First-principles data

Calculations on MnPd2Sb (P4/mmm) (FM ordering) with rSCAN yield a magnetic moment of 1.11 μB per atom. As measured, MnPd2Sb (phase not stated) has a saturation moment per atom of 1.1 μB.
With PBE+U, we obtain for TlVOF4 (P2_1/c) a magnetic moment of 0.00 μB per atom.
Calculations on SbVS4 (P6_3/mmc) with vdW-DF-C09 yield a magnetic moment of 0.15 μB per atom.
Calculations on CaMnSSe (R3m) with AM05 (remark: not the ground state) yield a magnetic moment of 1.25 μB per atom.
Calculations on VWS4 (P-6m2) with DFT-LDA yield a magnetic moment of 0.00 μB per atom.
Calculations on Bi2Fe2Ni2O9 (P2_1/c) with r²SCAN yield a magnetic moment of 0.00 μB per atom.
With r²SCAN, we obtain for Mg2Co2OF6 (Fd-3m) a magnetic moment of 0.00 μB per atom.
With GGA-PBE, we obtain for GdZnPO (R-3m) a magnetic moment of 1.75 μB per atom.
With GGA-PBE, we obtain for Mn (Im-3m) (remark: not the ground state) a magnetic moment of 0.80 μB per atom.
Calculations on HfNi12Ga3 (P4/mmm) (biaxially strained by +2% in the (001) plane) with DFT-LDA (remark: doubtful) yield a magnetic moment of 0.00 μB per atom.
With TPSS, we obtain for CoPd2Pt (Cm) a magnetic moment of 0.73 μB per atom.
With r²SCAN, we obtain for CaMnBi2 (P4/nmm) (remark: not the ground state) a magnetic moment of 1.04 μB per atom.
Calculations on EuZrF6 (Cmme) with PBE+U yield a magnetic moment of 0.88 μB per atom.
Calculations on MnS2 (Pnnm) (+1.5% uniaxial strain along [100], other dimensions held) with GGA-PBEsol yield a magnetic moment of 0.00 μB per atom.
Calculations on LiFe6P4 (P-6m2) with GGA-PBE yield a magnetic moment of 0.55 μB per atom.
Calculations on Suzuki phase Na6MnCl8 (+3% uniaxial deformation along [110]) with PBE0 yield a magnetic moment of 0.33 μB per atom.